Simulation summary

crystal & symmetry & case & theory & remark & result \\
\hline
bixbyite indium(III) oxide & - & interstitial Au (Au$_\text{i}$) diffusion, charge state +3 & RPA+ on HSE06's orbitals & this method missed its lab check & migration barrier in all three dimensions 1.56 eV \\
3C-silicon carbide & - & interstitial S (S$_\text{i}$) diffusion, charge state +2 & RPA+ on r2SCAN's orbitals & this method missed its lab check & migration barrier in all three dimensions 2.36 eV \\
zincblende zinc sulphide & - & interstitial N (N$_\text{i}$) diffusion, charge state -1 & HSE06 & this method missed its lab check & migration barrier in all three dimensions 1.66 eV \\
monoclinic hafnia & - & V$_\text{Hf}$ migration, charge state -4 & RPA+ on HSE06's orbitals & not checked against measurements & hopping barrier ΔE$_m$ for the shortest site-to-site jump (3.31 Å) 2.30 eV \\
corundum aluminum oxide & - & interstitial Hf (Hf$_\text{i}$) diffusion, charge state +2 & RPA+ on HSE06's orbitals & this method missed its lab check & ΔE$_m$ ([0 0 1] direction) 2.88 eV \\
rocksalt magnesia & Fm$\bar{3}$m & interstitial Ga (Ga$_\text{i}$) diffusion, charge state +1 & HSE06 & - & energy barrier for three-dimensional migration 1.32 eV \\
zincblende zinc(II) selenide & - & vacancy-assisted diffusion of substitutional Al on Zn sites, charge state -1 & RPA+ on r2SCAN's orbitals & this method missed its lab check & migration barrier in all three dimensions 1.52 eV \\
β-gallium(III) oxide & - & interstitial Pt (Pt$_\text{i}$) diffusion, charge state 0 & CCSD(T) embedded in RPA+ & this method missed its lab check & ΔE$_m$ ([0 1 0] direction) 0.95 eV \\
zincblende cadmium telluride & - & interstitial Cr (Cr$_\text{i}$) diffusion, charge state +1, unpaired electrons: 5 & r²SCAN & The lowest form's or the saddle's largest moves, in the smaller cell and then in HSE06, add up to over 0.8 Å, so HSE06's value is less sure; this method missed its lab check & migration barrier in all three dimensions 0.25 eV \\
zincblende boron nitride & F$\bar{4}$3m & interstitial vanadium diffusion, charge state +2, unpaired electrons: 3 & HSE06 & If the spin changes on the way, to 1 unpaired electrons, the barrier in r2SCAN could be as low as 1.42 eV; If the spin changes on the way, to 1 unpaired electrons, the barrier in HSE06 could be as low as 1.44 eV & energy barrier for three-dimensional migration 2.03 eV \\
wurtzite zinc(II) oxide & - & interstitial K (K$_\text{i}$) diffusion, charge state +1 & r²SCAN & this method missed its lab check & E$_m$ in the (0 0 1) plane 0.37 eV \\
monoclinic zirconium dioxide & - & interstitial Ta (Ta$_\text{i}$) diffusion, charge state +2, unpaired electrons: 1 & RPA+ on r2SCAN's orbitals & this method missed its lab check & ΔE$_m$ ([1 0 1] direction) 2.64 eV \\
AlTaO$_4$ (aluminium tantalate) & Pbcn & V$_\text{Al}$ migration, ion charge: 3, path: the easiest & HSE06 on a learned potential's paths & - & diffusion barrier 1.73 eV \\
zincblende indium(III) phosphide & - & vacancy-assisted diffusion of substitutional Ga on In sites, charge state -3 & CCSD(T) embedded in RPA+ & The region's orbitals weren't clearly set apart from the rest in both structures, so the two regions may not be alike; this method missed its lab check & migration barrier in all three dimensions 2.24 eV \\
CaF2 & - & B migration by the interstitial mechanism, fluorite-type, charge -1, unpaired electrons: 2 & RPA+ on r2SCAN's orbitals & this method missed its lab check & migration barrier in all three dimensions 0.91 eV \\
zircon-type hafnium orthosilicate & - & interstitial Fe (Fe$_\text{i}$) diffusion, charge state 0, unpaired electrons: 2 & r²SCAN & this method missed its lab check & ΔE$_m$ ([0 0 1] direction) 0.43 eV \\
zincblende gallium antimonide & - & interstitial Pt (Pt$_\text{i}$) diffusion, charge state 0 & RPA+ on HSE06's orbitals & - & migration barrier in all three dimensions 0.52 eV \\
GaN & - & Pd migration by the interstitial mechanism, wurtzite, charge +2, unpaired electrons: 2 & RPA+ on HSE06's orbitals & If the spin changes on the way, to 0 unpaired electrons, the barrier in r2SCAN could be as low as 0.41 eV; If the spin changes on the way, to 0 unpaired electrons, the barrier in HSE06 could be as low as 0.44 eV; this method missed its lab check & E$_m$ in the (0 0 1) plane 0.72 eV \\
ZnTe & F-43m & Se migration by the vacancy mechanism, zinc-blende, on Te's site, paired with a vacancy of Te, charge +2 & r²SCAN & - & energy barrier for three-dimensional migration 1.76 eV; highest TS energy among impurity hops 1.76 eV \\
ZrSiO4 & - & Cu migration by the interstitial mechanism, zircon-type, charge +1 & HSE06 & this method missed its lab check & ΔE$_m$ ([0 0 1] direction) 0.05 eV \\
zincblende gallium(III) arsenide & - & interstitial Pd (Pd$_\text{i}$) diffusion, charge state 0 & RPA+ on HSE06's orbitals & - & migration barrier in all three dimensions 0.07 eV \\
Ba$_2$ZnSb$_2$ (barium zinc antimonide) & Ibam & interstitial Zn (Zn$_\text{i}$) diffusion, ion charge: 2, path: the easiest & r2SCAN+rVV10 on a learned potential's paths & - & diffusion barrier 0.83 eV \\
orthorhombic disilicon dinitride oxide & Cmc2$_1$ & interstitial He (He$_\text{i}$) diffusion, charge state 0 & HSE06 & - & barrier to migration in the [0 0 1] direction 0.23 eV \\
hexagonal lanthana & - & interstitial C (C$_\text{i}$) diffusion, charge state -2 & RPA+ on HSE06's orbitals & this method missed its lab check & E$_m$ in the (0 0 1) plane 1.67 eV \\
Ca6In2O & Fm-3m & O migration by the vacancy mechanism, path: the easiest & r2SCAN on a learned potential's paths & - & diffusion barrier 2.55 eV \\
ordered zincblende In$_{0.5}$Ga$_{0.5}$As & P$\bar{4}$m2 & interstitial Si (Si$_\text{i}$) diffusion, charge state +2 & r²SCAN & - & E$_m$ in the (0 0 1) plane 0.77 eV; 3D migration energy E$_m$ (upper bound) 1.13 eV \\
zincblende aluminum arsenide & F$\bar{4}$3m & vacancy-assisted diffusion of substitutional Te on As sites, charge state 0 & r²SCAN & - & energy barrier for three-dimensional migration 2.57 eV; highest TS energy among impurity hops 2.32 eV \\
SnO & P4/nmm & F migration by the vacancy mechanism, tetragonal, on O's site, paired with a vacancy of O, charge +1 & HSE06 & - & E$_m$ in the (0 0 1) plane 1.50 eV; highest TS energy among impurity hops 1.50 eV \\
Si & Fd-3m & Al migration by the vacancy mechanism, diamond-cubic, on Si's site, paired with a vacancy of Si, charge 0, unpaired electrons: 1 & HSE06 & - & energy barrier for three-dimensional migration 1.68 eV \\
C & Fd-3m & Cu migration by the interstitial mechanism, diamond-cubic, charge 0, unpaired electrons: 1 & HSE06 & - & energy barrier for three-dimensional migration 0.15 eV \\
rhombohedral lithium tantalate & R3c & interstitial S (S$_\text{i}$) diffusion, charge state +2 & HSE06 & - & energy barrier for three-dimensional migration 0.90 eV \\
rutile germania & P4$_2$/mnm & interstitial Sn (Sn$_\text{i}$) diffusion, charge state +4 & r²SCAN & - & barrier to migration in the [0 1 0] direction 2.24 eV; 3D migration energy E$_m$ (upper bound) 2.62 eV \\